{"formula": "K4NaAlO4", "sg": "I-4", "xc": "r2SCAN", "atomic volume [Å³/atom]": 17}
{"formula": "Cs2Ba8Pt3Au7", "sg": "Amm2", "xc": "PBE", "formation energy per atom [eV atom⁻¹]": -0.7}
{"formula": "ordered Sc0.25Ga0.75N", "sg": "P3m1", "xc": "HSE06", "atomic volume [Å³/atom]": 12}
{"formula": "ScHF", "sg": "R-3m", "xc": "vdW-DF-cx", "atomic volume [Å³/atom]": 11}